Simulation summary

Within HSE06-D3(BJ), the band of the O-H stretch of hydrogen-bonded OH bonded to two Al (the 2nd highest in wavenumber of 3 such; one mode per cell) at the reacting site after the step O-H* + SiMe3Cl → O-SiMe3* + HCl on OH-terminated α-Al2O3(0001) with 15.3 bridging OH nm⁻² (1.4 nm² cell) (remark: not checked against measurements; the product may have lower forms) is found to have an IR intensity per cell from the dynamic dipole normal to the surface of 0.8 km/mol.
An O atom (bonded to 2 In and 1 Ga; 2.93 Å from the defect) at an O vacancy holding two H (charge 0; as two H on metals; the missing O was bonded to 1 In and 2 Ga; nearest metals Ga at 1.9 Å, Ga at 2.0 Å, In at 2.2 Å, In at 3.5 Å and Ga at 3.7 Å) in a-InGaO (In:Ga = 1:1) was studied in r²SCAN (remark: such values missed their lab check; a learned potential made the glass), where its ¹⁷O C_Q equals 5.26 MHz and its electric field gradient asymmetry parameter equals 0.89.
magnesium- and tantalum-codoped wurtzite AlN, with 8.33% and 4.17% of cation sites occupied, respectively (stress-free, one quasi-random Al42Mg4Ta2N48 cell, lowest unconstrained path found for polarization reversal in 48 formula units) was studied in r²SCAN (remark: not checked against measurements), where its polarization switching barrier equals 80.1 meV per formula unit.
An iron interstitial defect in diamond-cubic Ge was studied in DD-RSH-CAM (remark: a lower state may be missing; a further charge may be stable; this method missed its lab check), where its lowest stable net charge equals 0.00 e.
the reaction CH3C(CH3)NH* → CH3C(CH3)N* + H* on N/Ti-terminated TiN(100) was studied in harmonic transition-state theory on rev-vdW-DF2 (remark: this method missed its lab check on barriers), where its log10 k_fwd (s⁻¹) at 200 °C equals 3.2, its log10 k_fwd (s⁻¹) at 300 °C equals 5.0, its log10 k_fwd (s⁻¹) at 400 °C equals 6.3, its log10 k_b (s⁻¹ per site, unit coverages) at 300 °C equals 9.1 and its log₁₀ of the surface reaction probability per collision from the gas phase at 300 °C equals -3.3.
Within r²SCAN, the orthorhombic antipolar polymorph of ZrO2 with Pbca symmetry (clamped to the polar phase's (111) plane at -3% biaxial strain, in its own lowest orientation) (remark: not checked against measurements) is found to have a total energy relative to the ferroelectric orthorhombic (Pca2_1) film of -20.1 meV per formula unit.
Titanium substituting for gallium in monoclinic Ga2O3 (octahedral Ga site, charge +1, no free-carrier scattering, averaged over directions) was studied in r2SCAN + T-matrix and Boltzmann transport (remark: this method missed its lab check on dopants that give free carriers; the defect's scattering is probably a little low; the change in the bonds probably reaches beyond the atoms calculated), where its κ_lat(300 K) at a defect concentration of 1×10¹⁷ cm⁻³ equals 18.7 W/mK, its lattice thermal conductivity at room temperature for a defect concentration of 1 × 10¹⁸ cm⁻³ equals 18.7 W/mK, its lattice thermal conductivity κ_l (300 K, 1e19 defects/cm³) equals 18.6 W/mK, its κ_ph (T = 300 K, N_def = 1 × 10²⁰ cm⁻³) equals 17.9 W/mK and its lattice thermal conductivity (LTC) with 1 × 10^21 defects/cm^3 at room temperature equals 14.0 W/mK.
Within r²SCAN, F-43m InAs containing 6.6×10²⁰ cm⁻³ of C_As defects (3.7% of As sites) (periodic array of neutral dopants, at the undoped r2SCAN+rVV10 lattice, no spin-orbit coupling) (remark: the same calculation in HSE06 missed its lab check) is found to have a calculated doping-induced band gap change between the host-like band edges of -0.113 eV.
a neutral F atom interacting with a neutral Sb atom in vacuum (lowest electronic state found) was studied in scalar-relativistic r2SCAN, where its energy of the highest occupied orbital at an internuclear distance of 1.1 Å equals -4.49 eV, its energy of the highest occupied orbital at an internuclear distance of 1.2 Å equals -4.48 eV, its energy of the highest occupied orbital at an internuclear distance of 1.3 Å equals -4.57 eV, its energy of the highest occupied orbital at an internuclear distance of 1.4 Å equals -4.71 eV, its energy of the highest occupied orbital at an internuclear distance of 1.5 Å equals -4.88 eV and its energy of the highest occupied orbital at an internuclear distance of 1.6 Å equals -5.07 eV.
rock salt Ga0.75Sc0.25N with O on 12.5% of the anion sites and compensating vacancies on 4.17% of the cation sites (stress-free, one quasi-random Ga34Sc12N42O6 cell) was studied in HSE06 on r2SCAN+rVV10 geometries (remark: the same calculation in r2SCAN+rVV10 missed its lab check), where its energy difference from the wurtzite phase, E − E_wurtzite equals 453.1 meV per formula unit.
the surface reaction CH2C(C)CH2* + O* ⟶ CH2C(C)CH* + OH* on the Ru(10-11) slab was studied in optB88-vdW//rev-vdW-DF2 (remark: not checked against measurements), where its reaction energy for separately adsorbed reactants and products equals 0.53 eV.
the aqueous conversion of [Cd(NO3)2(H2O)4] (pentagonal bipyramidal, singlet, ligand bound by 3 O) to [Cd(NO3)2(H2O)2] (octahedral, singlet, ligand bound by 4 O) (balanced by liquid water; ligand, in any protonation state: nitrate) was studied in r2SCAN-D4/SMD//B3LYP-D4 with no outer waters (remark: not checked against measurements), where its ΔG°(25 °C) equals 12.9 kJ/mol.
The reaction O-H* + Ru(EtCp)(dmpd) → O-Ru(EtCp)* + Hdmpd (first ligand exchange; dmpd = 2,4-dimethylpentadienyl) on SiO2(101) surface (α-cristobalite) bearing 4.9 OH/nm² as single silanols (1.63 nm² cell) was studied in rev-vdW-DF2//r2SCAN+rVV10 (remark: not checked against measurements), where its ΔE_ads before reaction (negative if bound) equals -0.89 eV, its reaction energy from separated reactants to separated products equals 1.45 eV, its reaction energy ΔE, separated reactants → separated products, at the most favorable site found equals 1.10 eV, its energy of reaction from isolated reactants to adsorbed products, before any product desorbs equals -0.41 eV and its desorption energy of the gaseous product equals 1.86 eV.
Within PBE0-D3(BJ)//ωB97X-D3(BJ), the gas-phase electron-impact dissociative ionization Si(CF3)F2 + e⁻ → CF3⁺ + SiF2 + 2e⁻ (remark: not checked against measurements) is found to have a minimum energy thermochemically required for the reaction at 0 K of 10.56 eV.
Within DD-PBE0 on HSE06 geometries, a hydrogen interstitial defect complexed with a missing nitrogen atom in orthorhombic Si2N2O (#36) (charge -1, spin 1/2, about C1 symmetry, nucleus: Si with 1 H at 1.54 Å, 1 O at 1.66 Å and 2 N at 1.78 to 1.81 Å, with the most spin) (remark: this charge is never the stable one) is found to have a spin density integrated over the atom's Voronoi cell of 0.252 electrons.
Within ωB97M-V without VV10//ωB97X-D3(BJ), gaseous TaF5(CO) (name: carbonylpentafluorotantalum) (remark: not checked against measurements) is found to have a mean electronic polarisability at zero frequency of 7.86 Å³.
SF6 adsorbate on dimerized Si0.5Ge0.5(100), 2×1 reconstruction, every dimer atom carrying exactly one Cl (coverage 0.82 per nm², intact) was studied in r2SCAN+rVV10 (remark: one random arrangement of the alloy), where its shortest nonbonded F···Cl distance between adsorbate F and surface Cl equals 3.19 angstrom and its largest change in S-F bond length on adsorption equals -0.003 angstrom.
Within RPBE on rescaled r2SCAN geometries, brittle cleavage along a (111) sheet of Ir solutes occupying Al lattice sites in cubic Al (#225) (3.63 Ir per nm² or 1 per 4 primitive cells of the plane, neutral cell, cut between atomic planes 2.30 Å apart) (remark: not checked against measurements) is found to have a Griffith work of fracture after relaxation (both fracture surfaces together) of 1.637 J m-2.
Within RPBE on rescaled r2SCAN geometries, the interstitial-interstitial H–N complex in cubic Cu (#225) (108-site supercell, 5.07 Å apart, sharing no host neighbours, H beside 6 Cu, N beside 6 Cu) (remark: not checked against measurements) is found to have a binding energy of the complex (positive if association is favoured) of 0.001 eV.
gaseous Fe(acac) (name: (acetylacetonato)iron) was studied in B2GP-PLYP-D3(BJ)//ωB97X-D3(BJ) (remark: not checked against measurements; a ground state's spin is unsure; not a one-electron transition, so may not be a spectrum's first strong band), where its vertical electron affinity equals 0.28 eV.
Within transition-state theory on ωB97M-V//r2SCAN+rVV10, methoxo(methyl)bis(methylcyclopentadienyl)hafnium adsorbed on dimerized Si(100)-(2×1) surface saturated with one H atom per dimer atom (1.18 nm² cell) (remark: not checked against measurements) is found to have a lg(k_des/s⁻¹), molecular desorption, T = 150 °C of 9.7, a lg(k_des/s⁻¹), molecular desorption, T = 250 °C of 11.5 and a lg(k_des/s⁻¹), molecular desorption, T = 350 °C of 12.6.
the gas-phase ion-pair formation e⁻ + TaCl4(NMe2) → TaCl3(NMe2)⁺ + Cl⁻ + e⁻ was studied in r2SCAN-D4//ωB97X-D3(BJ) (remark: not checked against measurements), where its minimum energy thermochemically required for the reaction at 0 K equals 6.63 eV.
An oxygen self-interstitial in tetragonal rutile SnO2 (charge 0, atom: Sn with 7 O at 2.01 to 2.20 Å, 2.2 Å from the defect) was studied in r2SCAN ΔSCF (remark: such values missed their lab check, which had only other elements), where its ΔE_B(Sn 3d) relative to the perfect crystal equals 0.20 eV, its Sn 3d initial-state CLS vs. defect-free bulk equals 0.19 eV and its final-state term of the Sn 3d CLS (referenced to the defect-free bulk) equals 0.01 eV.
Within LAK + Boltzmann transport with a constant mean free path, monoclinic InPd2Ca2 (#15) (r2SCAN structure, axes b < c < a) (remark: not checked against measurements) is found to have a transverse orbital magnetoresistance Δρ/ρ at Bλ = 100 T nm (averaged over three axes) of 3.1 %, a transverse orbital magnetoresistance Δρ/ρ at Bλ = 1000 T nm (averaged over three axes) of 56 %, an orbital contribution to the longitudinal magnetoresistance at Bλ = 100 T nm, averaged over x, y and z of 1.8 % and an orbital contribution to the longitudinal magnetoresistance at Bλ = 1000 T nm, averaged over x, y and z of 33 %.
rhombohedral P (r2SCAN structure) was studied in LAK + Boltzmann transport with a constant relaxation time (remark: the same calculation in r2SCAN missed its lab check on Hall coefficients for a constant mean free path; without dispersion, so weakly bound layers or chains may lie too far apart; the mean Hall coefficient's sign depends on the scattering that is assumed), where its ordinary Hall effect (OHE) coefficient in a weak a-axis magnetic field at 295 K (negative for electrons) equals 40.8 ×10⁻¹⁰ m³/C, its ordinary Hall coefficient R_0 in the low-field limit (T = 295 K, H ∥ c, negative for electrons) equals 10.0 ×10⁻¹⁰ m³/C and its direction-averaged ordinary low-field Hall coefficient R_H at 295 K (negative for electrons) equals 30.5 ×10⁻¹⁰ m³/C.
Within HSE, interstitial H near the amorphous-SiO2-on-amorphous-InGaZnO4 interface (model 2) (0.9 Å into the amorphous SiO2 from interface 2, bonded to 1 O at charge +1, bonded to 1 Zn at charge -1) (remark: one site in one model) is found to have a net spin polarization N↑ − N↓ in charge state -1 of 0.00 μB, a d(H–Zn), shortest bond of the H atom, q = -1 of 1.553 angstrom and an IAO charge of the H atom, charge state -1 of -0.52 e.
Within rev-vdW-DF2, atomic Co adsorbed on Al/Co-terminated CoAl(110) (remark: the program warned about an electronic state) is found to have a shortest bond from adsorbate Co to surface Co of 2.21 angstrom and a smallest bond length between Co of the adsorbate and Al of the surface of 2.57 angstrom.
An H atom (neighbours Zn at 1.60 Å (which has 3 O), Zn at 1.86 Å (4 O); nearest O at 2.62 and 2.88 Å) at an O vacancy holding one H (charge -1; as H on metal; the missing O was bonded to 1 Ga and 3 Zn; nearest metals Zn at 1.8 Å, Zn at 1.9 Å, Zn at 2.0 Å, Ga at 3.0 Å and In at 3.3 Å) in amorphous InGaZnO4 was studied in r²SCAN (remark: such values missed their lab check, which had only other elements; a learned potential made the glass; it may ionize in a larger cell; metals trap two of the electrons, and in HSE06 such forms are almost never as stable as charge +1), where its ²H quadrupole coupling constant C_Q equals 0.050 MHz and its electric field gradient asymmetry parameter equals 0.43.
Within PBE0-D3(BJ)//ωB97X-D3(BJ), the gas-phase dissociative electron attachment e⁻ + Co(MeCp)2 → Co(MeCp)⁻ + MeCp (remark: not checked against measurements) is found to have a minimum energy thermochemically required for the reaction at 0 K of 2.80 eV.
the antipolar Pbca phase of Hf0.5Zr0.5O2 with 6.25% Ge substitution on the cation sublattice (clamped to the polar phase's (111) plane at 0% biaxial strain, in its own lowest orientation, one quasi-random Hf15Zr15Ge2O64 cell) was studied in r2SCAN+rVV10, where its Ge effective coordination number equals 5.7, its mean Ge bond length equals 1.950 angstrom, its Hf effective coordination number equals 6.8, its mean Hf bond length equals 2.137 angstrom, its Zr effective coordination number equals 6.8 and its mean Zr bond length equals 2.150 angstrom.
Within transition-state theory with Eckart tunneling on ωB97M-V//ωB97X-D3(BJ), the gas-phase abstraction Ru(dmbd)(CO)3 + CH3 → Ru(CH3C(CH2)C(CH2)CH2)(CO)3 + CH4 (dmbd: 2,3-dimethylbutadiene) (remark: not checked against measurements) is found to have a common logarithm of the high-pressure limiting rate coefficient in cm³ molecule⁻¹ s⁻¹ at 100 °C of -18.8, a common logarithm of the high-pressure limiting rate coefficient in cm³ molecule⁻¹ s⁻¹ at 200 °C of -17.8, a common logarithm of the high-pressure limiting rate coefficient in cm³ molecule⁻¹ s⁻¹ at 300 °C of -17.1 and a common logarithm of the high-pressure limiting rate coefficient in cm³ molecule⁻¹ s⁻¹ at 400 °C of -16.5.
Within binary-encounter-Bethe (BEB) theory on Hartree-Fock orbitals with an ωB97M-V threshold, gaseous Fe(C2H4)(CO)3 (name: tricarbonyl(ethylene)iron) (remark: not checked against measurements; Hartree-Fock's electronic state may differ from DFT's; a ground state's spin is unsure) is found to have a total electron impact ionisation cross-section at 50 eV of 13.4 Å², a total electron impact ionisation cross-section at 70 eV of 14.9 Å², a total electron impact ionisation cross-section at 100 eV of 15.3 Å², a total electron impact ionisation cross-section at 200 eV of 13.2 Å², a total electron impact ionisation cross-section at 500 eV of 8.35 Å² and a total electron impact ionisation cross-section at 1000 eV of 5.23 Å².